{"formula": "Lu2S3", "sg": "Pbcn", "xc": "r2SCAN+rVV10", "net spin moment [Bohr magnetons per atom]": 0.0}
{"formula": "BaC8N8Pt2Rb2", "sg": "P4/mmm", "xc": "DFT-HSE06", "net spin moment [Bohr magnetons per atom]": 0.0}
{"formula": "SrPt", "sg": "Fm-3m", "xc": "DFT-r2SCAN", "net spin moment [Bohr magnetons per atom]": 0.0}
{"formula": "Sr-La-Al compound Sr3LaAl8", "sg": "R3m", "xc": "DFT-r2SCAN", "net spin moment [Bohr magnetons per atom]": 0.0}
{"formula": "LaRhAsO", "sg": "P4/nmm", "xc": "DFT-r2SCAN", "remark": "the magnetic order is undecided", "net spin moment [Bohr magnetons per atom]": 0.1}
{"formula": "MnP-type WP", "sg": "Pnma", "xc": "DFT-r2SCAN", "net spin moment [Bohr magnetons per atom]": 0.0}
{"formula": "Li3LaSb2 (lithium lanthanum antimonide)", "sg": "P-3m1", "xc": "DFT-r2SCAN", "net spin moment [Bohr magnetons per atom]": 0.0}
{"formula": "Li-Ni-Au compound LiNiAu6", "sg": "Fm-3m", "xc": "DFT-r2SCAN", "net spin moment [Bohr magnetons per atom]": 0.0}
{"formula": "CdGeSe2", "sg": "Pnma", "xc": "DFT-r2SCAN", "net spin moment [Bohr magnetons per atom]": 0.0}
{"formula": "Hg2CdZnS4", "sg": "P-4m2", "xc": "DFT-r2SCAN", "net spin moment [Bohr magnetons per atom]": 0.0}
{"formula": "Th3As4", "sg": "R-3m", "xc": "r2SCAN+rVV10", "net spin moment [Bohr magnetons per atom]": 0.0}
{"formula": "Ti29N31 (titanium nitride)", "sg": "P4/mmm", "xc": "DFT-r2SCAN", "net spin moment [Bohr magnetons per atom]": 0.0}
{"formula": "Zn16PbGe8Si7As32", "sg": "P-4", "xc": "r2SCANh", "net spin moment [Bohr magnetons per atom]": 0.0}
{"formula": "K2CaSnO4 (potassium calcium tin oxide)", "sg": "Pbcm", "xc": "r2SCAN+rVV10", "net spin moment [Bohr magnetons per atom]": 0.0}
{"formula": "K3Sc7Zr3S15", "sg": "Cm", "xc": "DFT-PBEsol", "net spin moment [Bohr magnetons per atom]": 0.0}
{"formula": "Mn-Os-Ir compound Mn3Os2Ir4", "sg": "I4/mmm", "xc": "DFT-r2SCAN", "net spin moment [Bohr magnetons per atom]": 0.0}
{"formula": "MgHPO3·H2O", "sg": "Ama2", "xc": "r2SCAN+U+rVV10", "net spin moment [Bohr magnetons per atom]": 0.0}
{"formula": "YPd6O8 (yttrium palladium oxide)", "sg": "Fm-3m", "xc": "DFT-r2SCAN", "remark": "the magnetic order is undecided", "net spin moment [Bohr magnetons per atom]": 0.0}
{"formula": "VRu5Ir2", "sg": "Amm2", "xc": "DFT-r2SCAN", "net spin moment [Bohr magnetons per atom]": 0.0}
{"formula": "Ge7O48Ti16W", "sg": "P222", "xc": "DFT-HSE06", "remark": "the magnetic order is undecided", "net spin moment [Bohr magnetons per atom]": 0.0}
{"formula": "Ag2Mg7SnTe10", "sg": "P2", "xc": "r2SCAN+rVV10", "net spin moment [Bohr magnetons per atom]": 0.0}
{"formula": "Pd6Hg2B (palladium mercury boride)", "sg": "Fm-3m", "xc": "DFT-r2SCAN", "net spin moment [Bohr magnetons per atom]": 0.0}
{"formula": "IP2STi3", "sg": "P3m1", "xc": "r2SCAN+D4", "remark": "the magnetic order is undecided", "net spin moment [Bohr magnetons per atom]": 0.0}
{"formula": "Pb3MgSe4", "sg": "Cmmm", "xc": "r2SCAN+rVV10", "net spin moment [Bohr magnetons per atom]": 0.0}
{"formula": "Mg3WO6 (magnesium tungsten oxide)", "sg": "R-3", "xc": "r2SCANh", "net spin moment [Bohr magnetons per atom]": 0.0}
{"formula": "Au2Ti6N5", "sg": "P4/mmm", "xc": "DFT-r2SCAN", "remark": "the magnetic order is undecided", "net spin moment [Bohr magnetons per atom]": 0.0}
{"formula": "Rb-Fe-Co-Ga compound RbFe12Co14Ga4", "sg": "P4/mmm", "xc": "DFT-r2SCAN", "remark": "the magnetic order is undecided", "net spin moment [Bohr magnetons per atom]": 2.0}
{"formula": "Ti5NbN4 (titanium niobium nitride)", "sg": "Pmmm", "xc": "DFT-r2SCAN", "remark": "the magnetic order is undecided", "net spin moment [Bohr magnetons per atom]": 0.0}
{"formula": "NiO10Si4Sr", "sg": "P4/ncc", "xc": "DFT-HSE06", "net spin moment [Bohr magnetons per atom]": 0.1}
{"formula": "TlTaF6", "sg": "Pa-3", "xc": "DFT-r2SCAN", "net spin moment [Bohr magnetons per atom]": 0.0}
{"formula": "orthorhombic magnesium silicon nitride", "xc": "DFT-r2SCAN", "net spin moment [Bohr magnetons per atom]": 0.0}
{"formula": "PbI2", "sg": "Fd-3m", "xc": "r2SCAN+rVV10", "net spin moment [Bohr magnetons per atom]": 0.0}